The reaction Al* + 3 F* + 3 CH3OH(g) → Al vacancy + Al(OCH3)3(g) + 3 HF(g) at a top Al atom (originally bonded to 2 O and 2 F) on amorphous Al2O3 with 7.2 F per nm² (1.11 nm² cell) was studied in rev-vdW-DF2//r2SCAN+rVV10 (remark: r2SCAN+rVV10 missed its lab check on which materials etch; one patch of a glass that a learned potential made; the surface is metastable, as it has a lower form), where its overall reaction energy per atom removed equals 4.25 eV.

Within RPBE//r2SCAN+rVV10, the etch reaction AlF3(s) + 2 HBr(g) → AlFBr2(g) + 2 HF(g) of AlF3(s) (space group R-3c) (remark: only r2SCAN+rVV10 has a lab check's verdict) is found to have an overall reaction energy per atom removed of 2.20 eV.

Within r2SCAN+rVV10, the reaction Zr* + 4 F* + H(Me2amd)(g) → Zr vacancy + ZrF3(Me2amd)(g) + HF(g) (Me2amd = N,N'-dimethylacetamidinate) at a top Zr atom (originally bonded to already come out onto the surface, 6.4 Å from its site, and has 6 F) on fluorinated (-111)-oriented slab of monoclinic ZrO2 with 18.0 × 10¹⁴ fluorine atoms per cm² (in a rebuilt form of the surface, 1.33 nm² cell) (remark: this method missed its lab check on which materials etch; the surface has many rebuilt forms, and lower ones may exist; the surface is metastable, as it has a lower form) is found to have an overall reaction energy per atom removed of 2.83 eV.

Within RPBE//r2SCAN+rVV10, the etch reaction LaCl3(s) + 2 iPrOH(g) → LaCl(OiPr)2(g) + 2 HCl(g) of LaCl3(s) (space group P63/m) (remark: only r2SCAN+rVV10 has a lab check's verdict) is found to have an overall reaction energy per atom removed of 2.54 eV.

The etch reaction AgCl(s) + 2 PMe3(g) → AgCl(PMe3)2(g) of AgCl(s) (space group Fm-3m) was studied in ωB97M-V//r2SCAN+rVV10 (remark: only r2SCAN+rVV10 has a lab check's verdict), where its overall reaction energy per atom removed equals -0.10 eV.

The reaction Zn* + 2 F* + 2 Al(CH3)3(g) → Zn vacancy + Zn(CH3)2(g) + 2 AlF(CH3)2(g) at a top Zn atom (originally bonded to 4 F and 1 O) on fluorinated ZnO(10-10) in the wurtzite structure, 11.9×10¹⁴ F/cm² (1.34 nm² cell) was studied in rev-vdW-DF2//r2SCAN+rVV10 (remark: r2SCAN+rVV10 missed its lab check on which materials etch; the surface is metastable, as it has a lower form), where its overall reaction energy per atom removed equals -0.31 eV.

The reaction Ga* + 3 F* + 2 PMe3(g) → Ga vacancy + GaF3(PMe3)2(g) at a top Ga atom (originally bonded to 5 F) on GaF3(01-12) at its fivefold site (2.01 nm² cell) was studied in r2SCAN+rVV10 (remark: not checked against measurements), where its overall reaction energy per atom removed equals 2.12 eV.

The reaction Zr* + 4 F* + 3 C2H6(g) → Zr vacancy + ZrF(C2H5)3(g) + 3 HF(g) at a top Zr atom (originally bonded to already come out onto the surface, 6.4 Å from its site, and has 6 F) on fluorinated (-111)-oriented slab of monoclinic ZrO2 with 18.0 × 10¹⁴ fluorine atoms per cm² (in a rebuilt form of the surface, 1.33 nm² cell) was studied in HSE06-D3(BJ)//r2SCAN+rVV10 (remark: r2SCAN+rVV10 missed its lab check on which materials etch; the surface has many rebuilt forms, and lower ones may exist; the surface is metastable, as it has a lower form), where its overall reaction energy per atom removed equals 9.74 eV.

Within RPBE//r2SCAN+rVV10, the etch reaction InF3(s) + 2 Hhfac(g) → InF(hfac)2(g) + 2 HF(g) of InF3(s) (space group R-3c) (remark: only r2SCAN+rVV10 has a lab check's verdict) is found to have an overall reaction energy per atom removed of 1.27 eV.

Within r2SCAN+rVV10, the reaction Sc* + 3 F* + SiI4(g) → Sc vacancy + ScF2I(g) + SiFI3(g) at a top Sc atom (originally bonded to 5 F) on ScF3(100) at its fivefold site (1.62 nm² cell) (remark: this method missed its lab check on which materials etch; the vacancy's form may be peculiar to r2SCAN+rVV10) is found to have an overall reaction energy per atom removed of 5.00 eV.

Within ωB97M-V//r2SCAN+rVV10, the etch reaction HfF4(s) + 2 HCl(g) → HfF2Cl2(g) + 2 HF(g) of HfF4(s) (space group C2/c) (remark: only r2SCAN+rVV10 has a lab check's verdict) is found to have an overall reaction energy per atom removed of 3.14 eV.

The reaction Ca* + 2 F* + Sn(acac)2(g) → Ca vacancy + CaF(acac)(g) + SnF(acac)(g) at a top Ca atom (originally bonded to 7 F) on CaF2 (111) (1.52 nm² cell) was studied in rev-vdW-DF2//r2SCAN+rVV10 (remark: r2SCAN+rVV10 missed its lab check on which materials etch), where its overall reaction energy per atom removed equals 5.14 eV.

The reaction Ni* + 2 Cl* + CH3OH(g) → Ni vacancy + NiCl(OCH3)(g) + HCl(g) at a top Ni atom (originally bonded to 5 Cl) on NiCl2 (10-14) (1.44 nm² cell) was studied in RPBE//r2SCAN+rVV10 (remark: r2SCAN+rVV10 missed its lab check on which materials etch), where its overall reaction energy per atom removed equals 1.90 eV.

Within HSE06-D3(BJ)//r2SCAN+rVV10, the etch reaction MnCl2(s) + pyridine(g) → MnCl2(py)(g) (py = pyridine) of bulk MnCl2 (space group R-3m) (remark: only r2SCAN+rVV10 has a lab check's verdict) is found to have an overall reaction energy per atom removed of 1.14 eV.

Within r2SCAN+rVV10, the etch reaction SnO2(s) + 4 CH3OH(g) → Sn(OCH3)4(g) + 2 H2O(g) of SnO2(s) (space group P42/mnm) is found to have an overall reaction energy per atom removed of 2.14 eV.

The reaction Li* + F* + pyridine(g) → Li vacancy + LiF(py)(g) (py = pyridine) at a top Li atom (originally bonded to 5 F) on LiF (100) (1.18 nm² cell) was studied in HSE06-D3(BJ)//r2SCAN+rVV10 (remark: not checked against measurements), where its overall reaction energy per atom removed equals 3.24 eV.

Within RPBE//r2SCAN+rVV10, the reaction Sn* + 4 F* + Hacac(g) → Sn vacancy + SnF3(acac)(g) + HF(g) at a top Sn atom (originally bonded to 6 F) on SnF4(001) (1.65 nm² cell) (remark: r2SCAN+rVV10 missed its lab check on which materials etch) is found to have an overall reaction energy per atom removed of 1.33 eV.

The etch reaction ZnCl2(s) + CH4(g) → ZnCl(CH3)(g) + HCl(g) of ZnCl2(s) (space group Pna21) was studied in r2SCAN+rVV10, where its overall reaction energy per atom removed equals 2.99 eV.

Within HSE06-D3(BJ)//r2SCAN+rVV10, the reaction Hf* + 4 F* + 2 CH3SH(g) → Hf vacancy + HfF2(SCH3)2(g) + 2 HF(g) at a top Hf atom (originally bonded to 6 F) on HfF4 (100) (1.52 nm² cell) (remark: r2SCAN+rVV10 missed its lab check on which materials etch) is found to have an overall reaction energy per atom removed of 4.91 eV.

Within HSE06-D3(BJ)//r2SCAN+rVV10, the etch reaction MgF2(s) + HI(g) → MgFI(g) + HF(g) of MgF2(s) (space group P42/mnm) (remark: only r2SCAN+rVV10 has a lab check's verdict) is found to have an overall reaction energy per atom removed of 3.85 eV.

Within RPBE//r2SCAN+rVV10, the reaction Mo* + 3 HCOOH(g) → Mo(HCOO)3(g) + 1.5 H2(g) at the added Mo atom (originally bonded to 4 Mo) on Mo(110) with an adatom (1.75 nm² cell) (remark: not checked against measurements) is found to have an overall reaction energy per atom removed of 0.23 eV.

The reaction Mg* + 2 Cl* + H2O(g) → Mg vacancy + MgCl(OH)(g) + HCl(g) at a top Mg atom (originally bonded to 5 Cl) on MgCl2(10-14) (1.56 nm² cell) was studied in RPBE//r2SCAN+rVV10 (remark: r2SCAN+rVV10 missed its lab check on which materials etch), where its overall reaction energy per atom removed equals 2.84 eV.

Within RPBE//r2SCAN+rVV10, the etch reaction 1/2 Cu2O(s) + Hhfac(g) → Cu(hfac)(g) + 0.5 H2O(g) of Cu2O(s) (space group Pn-3m) (remark: only r2SCAN+rVV10 has a lab check's verdict) is found to have an overall reaction energy per atom removed of 1.06 eV.

Within rev-vdW-DF2//r2SCAN+rVV10, the reaction Zn* + 2 F* + 2 SiCl4(g) → Zn vacancy + ZnCl2(g) + 2 SiFCl3(g) at a top Zn atom (originally bonded to 5 F) on ZnF2 (110) (1.65 nm² cell) (remark: r2SCAN+rVV10 missed its lab check on which materials etch) is found to have an overall reaction energy per atom removed of 0.92 eV.